Calculated properties

We ran harmonic transition-state theory on optB88-vdW//rev-vdW-DF2 on the reaction Ir(cod)(Cp)* → Ir(cyclo[CCHCHCHCH])(cod)* + H* on Ir(111) precovered with 5.6 CO per nm² (1.61 nm² cell, cod: 1,5-cyclooctadiene) (remark: the same calculation in rev-vdW-DF2 missed its lab check on clean surfaces' barriers; the barrier may be too low, as DFT didn't follow the whole path; any barrier to entering the layer is left out; may be too fast, as any rise to the separated fragments isn't counted) and found that its log10 of the reactive sticking probability at 300 °C, assuming no blocking by the layer is 0.0.
When a surface Ni atom (bonded to 4 Si, and to S of the adsorbate; 0.2 Å above the adsorbate-free surface's top heavy atom) beside intact adsorbed SO2 on bare NiSi(010), in the setting Pnma, whose b is the shortest axis (coverage 0.89 per nm²) is calculated with r2SCAN ΔSCF on r2SCAN+rVV10 geometries (remark: its lab check passed, but had no case like this; the thin slab distorts; the surface is metastable, as it has a lower form), the Ni 2p3/2 core-level shift with respect to the substrate line is -0.57 eV, the initial-state contribution to the Ni 2p3/2 core-level shift relative to the substrate peak is -0.49 eV and the ΔBE_final(Ni 2p3/2) vs. substrate peak is -0.08 eV.
When the etch step (*O)2SiF2 + HF(g) → (*O)SiF3 + *OH (HF breaking the Si-O back bond, with a neighbouring group of the surface as the proton's relay) on α-quartz SiO2(0001) with 9.7 geminal OH groups per nm² (1.44 nm² cell) is calculated with RPBE//r2SCAN+rVV10 (remark: r2SCAN+rVV10 missed its lab check on barriers; a higher saddle may lie on the way; the saddle covers only a later part of the step), the activation barrier relative to the adsorbed state is 1.51 eV.
We ran r²SCAN on an O atom (bonded to 1 In and 2 Ga; 1.44 Å from the defect) at an O vacancy holding one H (charge -1; as H on metal; the missing O was bonded to 3 Ga; nearest metals Ga at 1.7 Å, Ga at 1.8 Å, Ga at 2.2 Å, In at 3.2 Å and Ga at 3.4 Å) in indium gallium oxide (amorphous, 1 In per 5 Ga) (remark: such values missed their lab check; a learned potential made the glass; metals trap two of the electrons, and in HSE06 such forms are almost never as stable as charge +1) and found that its C_Q(¹⁷O) is -5.46 MHz and its quadrupolar asymmetry is 0.39.
When an O atom (bonded to 1 In and 2 Ga; 3.64 Å from the defect) at interstitial H (charge +1; as a hydroxyl; nearest metals Ga at 2.2 Å, Zn at 2.4 Å, Ga at 2.7 Å, In at 2.8 Å and In at 2.9 Å) in amorphous 1:4:1 indium-gallium-zinc oxide is calculated with r²SCAN (remark: such values missed their lab check; a learned potential made the glass), the C_Q(¹⁷O) is -4.87 MHz and the quadrupolar asymmetry is 0.58.
When an O atom (bonded to 2 In, 1 Ga and 1 Zn; 3.00 Å from the defect) at interstitial H (charge -1; as H on metal; nearest metals Ga at 1.9 Å, In at 1.9 Å, Ga at 3.0 Å, Ga at 3.2 Å and Ga at 3.3 Å) in amorphous 2:3:1 indium-gallium-zinc oxide is calculated with r²SCAN (remark: such values missed their lab check; a learned potential made the glass; usually not the lowest form at this charge), the C_Q(¹⁷O) is -4.85 MHz and the quadrupolar asymmetry is 0.58.
We ran optB86b-vdW on r2SCAN geometries on Ca_W in W2C [P-31m, trigonal] (remark: not checked against measurements) and found that its solution energy of Ca relative to bulk Ca and bulk W is 0.97 eV.
When v_O in zircon (ZrSiO4) (net spin 1 μB at charge +1 and 0 μB at charge 0) is calculated with DD-r2SCAN (remark: one charge is never the lowest (negative U)), the configuration coordinate displacement ΔQ for the +1/0 transition is 2.56 amu^½ Å and the maximum ionic displacement between the +1 and 0 charge states is 0.25 Å.
When the reaction Ge-H* + SiH2(NEt2)2 → Ge-SiH2(NEt2)* + HNEt2 (ligand exchange on a hydrogen-ended surface) on Ge(100)-(2×1), with one H on each dimer atom (1.28 nm² cell) is calculated with ωB97M-V//r2SCAN+rVV10 (remark: not checked against measurements; a lower path may exist), the activation barrier relative to the adsorbed state is 0.76 eV, the ETS relative to separated reactants is 0.00 eV, the Eb,rev referenced to the adsorbed products is 0.40 eV and the ΔE‡_overall, largest rise from any state to a subsequent one, desorption step included is 0.76 eV.
When the band of the rock of CH3 bonded to N (mixed with the antisymmetric deformation of CH3 bonded to N; the highest in wavenumber of 3 such; 3 modes per cell) at the reacting site after the step O-H* + Hf(NMe2)4 → O-Hf(NMe2)3* + HNMe2 on Si0.5Ge0.5(100), dimers OH-terminated on Si and H-terminated on Ge, alternating sides along the row (1.2 nm² cell) is calculated with PBEsol (remark: not checked against measurements; one random arrangement of the alloy; the product may have lower forms), the out-of-plane IR intensity per cell is 16 km/mol.
We ran HSE06 on Cl on C's site next to interstitial N in 4H-SiC [P63mc] (in its lowest form at each charge) (remark: not checked against measurements) and found that its Ω_rel at q = 0 is 16.2 Å^3, its biaxial strain coefficient of the formation energy, (001) plane, tensile strain positive, charge state q = 0 is -103 meV/% and its strain derivative of the defect formation energy under uniaxial tension along [100], charge state 0 is -41 meV/%.
We ran r²SCAN on an O atom (bonded to 2 In and 3 Zn; 3.73 Å from the defect) at two interstitial H from a split H2 (charge 0; as one H on metal and a hydroxyl; the metals nearest to either H are Zn at 1.6 Å, Zn at 2.4 Å, Zn at 2.4 Å, Zn at 2.5 Å and In at 2.6 Å) in indium zinc oxide (amorphous, 1 In per 2 Zn) (remark: not checked against measurements; a learned potential made the glass; with the core hole its sign may differ) and found that its initial-state O 1s core-level binding energy shift relative to the O average in the defect-free film is -0.03 eV and its initial-state chemical shift of the O 1s XPS binding energy from the same atom's defect-free value is 0.05 eV.
When the initial intermediate of acidic (H3O⁺) hydrolysis of the Si-N bond in the silicon nitride cluster SiF3-NHSiH3 in water (6 further explicit waters, etchant at 1 mol/L, associative path; at this point: adduct) is calculated with ωB97M-V/SMD//B3LYP-D4, the Wiberg bond order between the central Si and the leaving N is 0.76, the IAO atomic charge at the Si centre is 1.98 e, the charge of the departing N atom in the intrinsic atomic orbital basis is -1.18 e and the WBI of the newly formed Si–O bond is 0.56.
When the band of the symmetric N-C stretch of CH3 bonded to N (one mode per cell) at the reacting site before the step NMe2* + H* → HNMe2 (earlier: HNMe2 dissociates at a bond to H) on pristine Mo(110) (1.1 nm² cell) is calculated with PBEsol, the mean length of the bonds involved in the stretch is 1.463 Å.
When an In atom (bonded to 6 O; 2.05 Å from the defect) at an O vacancy (charge +2; the missing O was bonded to 3 In; nearest metals In at 2.1 Å, In at 2.2 Å, In at 2.4 Å, In at 2.8 Å and In at 3.3 Å) in amorphous In2O3 is calculated with LAK on r2SCAN geometries (remark: such values missed their lab check, which had only other elements; a learned potential made the glass), the ¹¹⁵In quadrupolar coupling constant C_Q is -168 MHz.
When the (0001) surface of AlN [P63mc] (wurtzite structure, 19.9 Å slab, with a stepped cut in a cell of 6.21 × 6.21 Å at 60°, on one of the slab's two faces, for the Al atom 2.41 Å below the outermost atom) is calculated with r²SCAN (remark: may depend on the slab's thickness), the partial charge from Bader analysis is 2.41 e and the shortest aluminum-nitrogen distance is 1.811 Å.
We ran optB88-vdW//rev-vdW-DF2 on the surface reaction CHCCHCCHO* + O* ⟶ CHCCHCCO* + OH* on the Rh(100) slab (remark: the same calculation in rev-vdW-DF2 missed its lab check) and found that its activation barrier with respect to the separately adsorbed reactants is 1.32 eV.
When a Zn atom (neighbours O at 1.94, 1.95, 1.97 and 2.05 Å; nearest metal Zn at 2.74 Å) in amorphous Ga-Zn oxide (Ga:Zn = 1:2) (defect-free, quenched sample 5) is calculated with r²SCAN (remark: not checked against measurements; a learned potential made the glass), the initial-state Zn 1s core-level binding energy shift relative to the Zn average in the defect-free film is 0.27 eV.
We ran RPBE on r2SCAN geometries on Au migration by the vacancy mechanism in Mo2C [Pbcn] (on Mo's site, paired with a vacancy of Mo, axes a < c < b) (remark: not checked against measurements) and found that its solute–vacancy binding enthalpy at 0 K (positive when the pair is bound) is 0.53 eV.
We ran r2SCAN+rVV10//rev-vdW-DF2 on HCl* → Cl* + H*, CoAl(110), Al/Co-terminated, 7.7 Cl·nm⁻² pre-adsorbed (0.91 nm² cell) (remark: the same calculation in rev-vdW-DF2 missed its lab check on clean surfaces' barriers; the saddle is mainly another motion than the bond's breaking; the slab's lower magnetic state isn't used; the clean surface's value is doubtful) and found that its change in apparent activation energy relative to the clean surface, both measured from the gas phase is 0.47 eV.
We ran r2SCAN+rVV10 on an O atom (bonded to C and Si, and to Ti of the surface; one of 2 alike) of intact adsorbed Si(nPr)(OMe)3 on hydroxyl-covered anatase TiO2(001) with a terminal OH density of 4.7 × 10¹⁴ cm⁻² (coverage 0.78 per nm²) (remark: the real surface's full reconstruction is left out) and found that its interatomic distance between bonded O and C atoms is 1.41 Å, its interatomic distance between bonded O and Si atoms is 1.81 Å, its O–Ti bond length to the surface is 2.06 Å and its Δz above the uppermost heavy atom of the adsorbate-free surface is 0.4 Å.
We ran r2SCAN+rVV10//rev-vdW-DF2 on the reaction Co(tmeda)Cl2* → CoCl2* + tmeda* on Si-terminated CoSi2(111) precovered with 5.4 CH3 per nm² (1.49 nm² cell, tmeda: tetramethylethylenediamine) (remark: the same calculation in rev-vdW-DF2 missed its lab check on clean surfaces' barriers; the surface itself rearranges; DFT didn't follow the whole path) and found that its intrinsic activation energy of the surface step, from the adsorbed reactant is 0.80 eV and its change in apparent activation energy relative to the clean surface, both measured from the gas phase is 0.47 eV.
We ran r²SCAN on the C_B–O_N pair in c-BN (in its lowest form at each charge) (remark: not checked against measurements) and found that its lowest principal value of the force dipole tensor at defect charge q = 0 (positive when it dilates the crystal) is -5.4 eV, its intermediate eigenvalue of the elastic dipole tensor in charge state 0 (positive for lattice expansion) is -5.4 eV and its largest eigenvalue of the defect force-dipole tensor at charge 0 (positive when the defect expands the lattice) is 22.5 eV.
When the reaction Me-amd* + O* → CH3NC(CH3)NCH2* + OH* on Co(0001) (Me-amd: N,N'-dimethylacetamidinate) is calculated with harmonic transition-state theory on optB88-vdW//rev-vdW-DF2 (remark: the same calculation in rev-vdW-DF2 missed its lab check on barriers), the common logarithm of the rate constant of the forward reaction in s⁻¹ per site, at 200 °C and unit coverages is 0.5, the common logarithm of the rate constant of the forward reaction in s⁻¹ per site, at 300 °C and unit coverages is 2.7, the common logarithm of the rate constant of the forward reaction in s⁻¹ per site, at 400 °C and unit coverages is 4.3 and the log10 of the backward rate constant in site⁻¹ s⁻¹ at 300 °C and unit coverages is 4.4.